Calculated properties

Calculations on Lu/Ta co-doped tetragonal HfO<sub>2</sub> (P42/nmc) with 6.25% Lu and 6.25% Ta on the cation sites (stress-free, one quasi-random Hf28Lu2Ta2O64 cell) with HSE06 (remark: not checked against measurements; the tetragonal cell is distorted, and is tetragonal only on average) yield a minimum pseudocubic lattice parameter of 5.076 angstrom, a median of the three pseudocubic lattice parameters of 5.081 angstrom and a longest pseudocubic lattice parameter of 5.231 angstrom.
Calculations on m-phase Hf<sub>0.5</sub>Zr<sub>0.5</sub>O<sub>2</sub> (P21/c), P dopant at 12.5% of cation sites, compensating cation vacancies at 3.12% of cation sites (stress-free, one quasi-random Zr14Hf13P4O64 cell) with PBEsol (remark: not checked against measurements) yield a minimum pseudocubic lattice parameter of 5.082 angstrom, a median of the three pseudocubic lattice parameters of 5.113 angstrom and a longest pseudocubic lattice parameter of 5.318 angstrom.
With LDA, we obtain for orthorhombic antipolar HfO<sub>2</sub> (space group No. 61, Pbca) containing cerium on 6.25% of its cation sites (clamped to the polar phase's (111) plane at +1% biaxial strain, in its own lowest orientation, one quasi-random Hf30Ce2O64 cell) (remark: not checked against measurements) a minimum pseudocubic lattice parameter of 5.014 angstrom, a median of the three pseudocubic lattice parameters of 5.044 angstrom and a longest pseudocubic lattice parameter of 5.213 angstrom.
With r2SCAN+rVV10, we obtain for polar orthorhombic (Pca21) Hf<sub>0.5</sub>Zr<sub>0.5</sub>O<sub>2</sub> with Gd on 6.25% of the cation sites and compensating vacancies on 1.56% of the O sites (clamped to the polar phase's (001) plane at +3% biaxial strain, in its own lowest orientation, one quasi-random Hf15Zr15Gd2O63 cell) (remark: not checked against measurements) a minimum pseudocubic lattice parameter of 4.970 angstrom, a median of the three pseudocubic lattice parameters of 5.210 angstrom and a longest pseudocubic lattice parameter of 5.427 angstrom.
Calculations on antipolar o-Hf<sub>0.5</sub>Zr<sub>0.5</sub>O<sub>2</sub> (Pbca) with 3.12% Mg cation substitution compensated by 1.56% vacancies on the O sublattice (clamped to the polar phase's (111) plane at 0% biaxial strain, in its own lowest orientation, one quasi-random Zr16Hf15MgO63 cell) with LDA (remark: not checked against measurements) yield a minimum pseudocubic lattice parameter of 4.980 angstrom, a median of the three pseudocubic lattice parameters of 5.026 angstrom and a longest pseudocubic lattice parameter of 5.195 angstrom.
Calculations on P42/nmc Hf<sub>0.5</sub>Zr<sub>0.5</sub>O<sub>2</sub> containing 6.25 cation% Al, compensating O vacancies on 1.56% and further uncompensated O vacancies on 1.56% of the O sites (stress-free, one quasi-random Hf15Zr15Al2O62 cell) with r2SCAN (remark: not checked against measurements; the tetragonal cell has distorted in this method) yield a minimum pseudocubic lattice parameter of 5.060 angstrom, a median of the three pseudocubic lattice parameters of 5.061 angstrom and a longest pseudocubic lattice parameter of 5.197 angstrom.
With r2SCAN+rVV10, we obtain for t-Hf<sub>0.5</sub>Zr<sub>0.5</sub>O<sub>2</sub>:Y (P42/nmc) with 6.25% Y on the cation sublattice and 1.56% charge-compensating V_O on the O sublattice (clamped to the polar phase's (111) plane at 0% biaxial strain, in its own lowest orientation, one quasi-random Hf15Zr15Y2O63 cell) (remark: not checked against measurements) a minimum pseudocubic lattice parameter of 5.076 angstrom, a median of the three pseudocubic lattice parameters of 5.090 angstrom and a longest pseudocubic lattice parameter of 5.182 angstrom.
With r2SCAN, we obtain for dual cation-doped m-Hf<sub>0.5</sub>Zr<sub>0.5</sub>O<sub>2</sub> (P21/c) with Y on 6.25% and Ge on 3.12% of cation sites and charge-compensating vacancies on 1.56% of O sites (stress-free, one quasi-random Zr15Hf14Y2GeO63 cell) (remark: not checked against measurements) a minimum pseudocubic lattice parameter of 5.165 angstrom, a median of the three pseudocubic lattice parameters of 5.209 angstrom and a longest pseudocubic lattice parameter of 5.330 angstrom.